Simulation summary

Q: What does PW91 give for cubic TiCo [Pm-3m] (remark: not the ground state; doubtful)?
A: The net magnetization is 0.38 Bohr magnetons per atom.

Task: estimate the GGA-PBEsol result for VZnAs [C2].
Answer: ρ_calc 7.508 g cm⁻³, mean nearest-neighbor separation 2.491 Å, length of lattice vector a 4.735 Å, lattice constant b 8.165 Å, c-axis lattice parameter 6.572 Å and interaxial angle β in the conventional cell 92.92 degrees

Task: estimate the DFT-LDA result for trigonal InBNAs [P3m1] (with the lattice vectors of GaBNAs).
Answer: average DOS within approximately ±0.4 eV of the Fermi level 0.272 states/eV per atom

Q: What does PBE+D3 give for tetragonal Al2PSb [P-4m2]?
A: The minimum optical phonon frequency ω_min at the Γ point (imaginary modes negative) is 95.38 cm-1.